First-principles data

We ran r²SCAN+rVV10 on Sn incorporated on the Al sublattice in PtPd2Al intermetallic (space group Fmmm) (1 in 8) (remark: doubtful: it includes the strain energy of another functional's geometry) and found that its ΔE_sub is 0.92 eV.
When Ge incorporated on the Sn sublattice in Ag7Sn intermetallic (space group Fm-3m) (1 in 4) is calculated with DFT-r2SCAN, the ΔE_sub is 0.46 eV.
When I substituting for Cl in BaBi4O6Cl2 (space group I4/mmm) (1 in 4) is calculated with HSE06+D3(BJ) (remark: doubtful: it includes the strain energy of another functional's geometry), the ΔE_sub is 0.67 eV.
When Cl incorporated on the Te sublattice (site 3 of 7) in cadmium mercury zinc telluride Cd2Hg3Zn2Te7 (space group Cm) (1 in 21) is calculated with PET-OMat-S (machine-learned potential), the ΔE_sub is -0.53 eV.
When Rh incorporated on the Ti sublattice in δ′-Ti2N (1 in 20) is calculated with DFT-PBEsol, the ΔE_sub is 2.19 eV.
When Al incorporated on the Pt sublattice in CoPt4 intermetallic (space group C2/m) (1 in 24) is calculated with DFT-r2SCAN, the ΔE_sub is -2.28 eV.
We ran r²SCAN+SOC on Cd incorporated on the Pd sublattice (site 1 of 5) in magnesium palladium antimonide MgPd14Sb (space group P4/mmm) (1 in 28) and found that its ΔE_sub is -1.04 eV.
We ran optB86b-vdW on Co incorporated on the Ni sublattice in nickel bismuth telluride NiBiTe (space group Pmn21) (1 in 8) (remark: doubtful: it includes the strain energy of another functional's geometry) and found that its ΔE_sub is 0.22 eV.
We ran DFT-HSE06 on In incorporated on the Sn sublattice (6-fold site) in Sn4SbP2 (space group R-3m) (1 in 16) (remark: doubtful: it includes the strain energy of another functional's geometry) and found that its ΔE_sub is -0.15 eV.
We ran DFT-PBEsol on Mg incorporated on the In sublattice (site 5 of 5) in In5SnSb3Te (space group P1) (1 in 15) and found that its ΔE_sub is -0.15 eV.
When Ge substituting for C in Al2CS (space group P-4m2) (1 in 8) is calculated with PET-OMAD-S (machine-learned potential), the ΔE_sub is 1.09 eV.
We ran DFT-HSE06 on Ag incorporated on the Rh sublattice in HfZrMoRh intermetallic (space group P4mm) (1 in 8) and found that its ΔE_sub is 1.96 eV.
We ran DFT-HSE06 on Pb incorporated on the Sb sublattice (next to 1 Au, 2 Pd and 1 Sb) in palladium gold antimonide Pd3AuSb8 (space group R-3) (1 in 16) and found that its ΔE_sub is 0.42 eV.
We ran AM05 on N incorporated on the O sublattice (site 2 of 6) in lanthanum titanium niobium oxide LaTiNbO6 (space group C2) (1 in 24) (remark: doubtful: it includes the strain energy of another functional's geometry) and found that its ΔE_sub is 5.28 eV.
We ran DFT (LDA) on Te incorporated on the Se sublattice (site 2 of 3) in HfSn3S5Se3 (space group Cm) (1 in 6) (remark: doubtful: it includes the strain energy of another functional's geometry) and found that its ΔE_sub is 0.48 eV.
We ran DFT-r2SCAN on In substituting for Sn in Ni6SnSe2 (space group Cm) (1 in 4) and found that its ΔE_sub is 0.17 eV.